tetragonal germanium dioxide, uniaxial strain ∥ [100]: -1.6%; GGA-PBEsol; lowest optical phonon at the zone centre (negative if imaginary) 146.0 cm⁻¹
Ba3Cu3Ge2Si [R32]; SevenNet-0 (machine-learned potential); lowest optical phonon at the zone centre (negative if imaginary) 61.17 cm⁻¹
AgLiZnS2 [I-4m2]; PET-OMat-S (machine-learned potential); lowest optical phonon at the zone centre (negative if imaginary) -60.98 cm⁻¹
AlIn3O6 [Cm]; SevenNet-0 (machine-learned potential) (remark: doubtful: it relaxed to a cell whose proportions differ from the given one's by over 8%); lowest optical phonon at the zone centre (negative if imaginary) 46.48 cm⁻¹
titanium dioxide-II; DFT-LDA; lowest optical phonon at the zone centre (negative if imaginary) 159.1 cm⁻¹; mean electronic relative permittivity 7.586; long-wavelength refractive index (mean over directions) 2.754; vs lab value: TiO2 (phase not stated): refractive index = 2.45 (at 4300 nm); TiO2 (rutile, P42/mnm): electronic permittivity = 7.37 (weighted mean over directions)
t-tellurium, uniaxial strain ∥ [11-20]: -2.25%; PET-OMAD-S (machine-learned potential); lowest optical phonon at the zone centre (negative if imaginary) 67.96 cm⁻¹
CuGaSSe [Cc], -0.75% (001) biaxial strain; PET-OMat-S (machine-learned potential); lowest optical phonon at the zone centre (negative if imaginary) 67.16 cm⁻¹
AsBaLi [P-6m2], (0001) biaxial strain, ε_∥ = +2.4%, ε_⊥ = 0; GGA-PBEsol; lowest optical phonon at the zone centre (negative if imaginary) 70.01 cm⁻¹